DFT results

r2SCAN+rVV10 run on tetragonal Ba2SeCl2 (I4/mmm) finished: V/N = 29 Å3/atom
HSE06 with spin-orbit coupling run on rhombohedral NaAu3S2 (R-3m) finished: HSE06 direct–fundamental gap difference including SOC = 0.00 eV, SOC-induced band gap narrowing (HSE06) = 0.31 eV
r2SCAN run on tetragonal Ba(N3)2 (I422) finished: enthalpy of formation = -0.2 eV atom⁻¹ [experiment: Ba(N3)2 (P21/m): formation enthalpy = -22.3 kJ/mol (298.15 K)]
r2SCAN+rVV10 run on orthorhombic TiNF (Pbcm) (remark: without LO-TO splitting) finished: maximum zone-center phonon frequency (no LO-TO splitting) = 860 cm-1